Simulation summary

Formula & Symmetry & Method & Volume [Å³ per atom] \\
\hline
tetragonal NbIr$_2$ & I4/mmm & r²SCAN & 15.8 \\
orthorhombic Ti$_3$NiPd$_2$Ge$_3$ & Amm2 & LDA & 14.3 \\